Simulation summary

| crystal | symmetry | method | result |
|---|---|---|---|
| Ag2Pt2O7 | Fd-3m | r2SCAN meta-GGA | Bader volume averaged over Ag sites 14.2 Å³; Bader volume averaged over Pt sites 11.9 Å³; Bader volume averaged over O sites 10.7 Å³ |
| YZrB4 | P6/mmm | r2SCAN meta-GGA | Bader volume averaged over Y sites 13.5 Å³; Bader volume averaged over Zr sites 11.8 Å³; Bader volume averaged over B sites 10.4 Å³ |